MACE-MPA-0 (machine-learned potential) run on tetragonal PtCu₂ (I4/mmm), (100) surface, d_slab = 6.9 Å finished: specific surface energy = 1.65 J m-2
rev-vdW-DF2 run on trigonal Sn₂SiGe₃ (P3m1), (11-20) surface, slab thickness 4.2 Å, H-passivated finished: valence band maximum below the vacuum level = 5.10 eV
DFT (r2SCAN) run on rhombohedral InGaAsBi (R3m), Pb substitutional on In, 1 in every 7 substituted finished: energy of substitution = 1.07 eV
DFT (PBEsol) run on tetragonal In₂GaAs₃ (I-4m2) finished: lattice parameter a = 4.204 Å, c-axis lattice parameter = 17.88 Å, ρ_calc = 5.508 g/cm3, mean distance to the closest neighbouring atom = 2.555 Å, separation of the closest pair of atoms = 2.494 Å
PBE0@PBE run on monoclinic LaYO₃ (P2₁/m), (010) surface, d_slab = 3.8 Å finished: theoretical direct band gap = 5.569 eV
DFT (PBE) run on rock-salt PbSe (Fm-3m) finished: theoretical band gap = 0.43 eV; vs measured: band gap 0.28 eV (300 K)
DFT (r2SCAN) run on orthorhombic Hf₃N₂O₃ (Cmcm), C substitutional on N, 25% C substitution (remark: doubtful) finished: total spin moment ms of the cell = 1 Bohr magnetons, maximum site-projected spin moment = 0.496 Bohr magnetons
DFT (PBEsol) run on monoclinic TeSe (C2), (100) surface, d_slab = 16.7 Å finished: valence band maximum below the vacuum level = 5.06 eV